Computed values

DFT (PBE) gives Ru2Ni3Zn [P4/mmm] a mean density of states in a window of roughly ±0.4 eV centred on EF of 1.102 states/eV per atom.